Y9Mg5Ni4 [P4/mmm] | r2SCAN | NN Y–Ni separation: 2.75 Å | nearest-neighbour Mg–Mg distance: 3.12 Å | NN Y–Mg separation: 3.30 Å
Rb3NaAg2As2 [Pm] | r2SCAN+rVV10 | NN Ag–As separation: 2.53 Å | NN Na–As separation: 3.12 Å | NN Rb–As separation: 3.39 Å | NN Rb–Na separation: 3.49 Å